Calculated properties

1. I6RbU in C2/m: r2SCAN+rVV10 computed Eg^dir 1.00 eV, computed Eg (with SOC) 0.91 eV
2. BeInLa3S7 in P6_3: HSE06 computed Eg^dir 2.66 eV, computed Eg (with SOC) 2.54 eV
3. Br2Co2O3Te in Pccn: r2SCAN+U+rVV10 computed Eg^dir 3.15 eV, computed Eg (with SOC) 3.08 eV
4. Rb3Dy2HoS6 in C2/m: r2SCAN+rVV10 (remark: 4f levels left out) computed Eg^dir 2.99 eV
5. C10H5Cl4NS2 in P21: HSE06 computed Eg^dir 3.64 eV, computed Eg (with SOC) 3.53 eV
6. C12H9AgN4O3 in P-1: HSE06 computed Eg^dir 3.52 eV, computed Eg (with SOC) 3.46 eV
7. trirutile Al2O6Te: HSE06 computed Eg^dir 4.23 eV, computed Eg (with SOC) 4.24 eV, computed smallest direct gap including spin–orbit coupling (SOC) 4.24 eV
8. AgInTe3Zn in Cm: HSE06 computed Eg^dir 1.02 eV, computed Eg (with SOC) 0.86 eV, computed smallest direct gap including spin–orbit coupling (SOC) 0.86 eV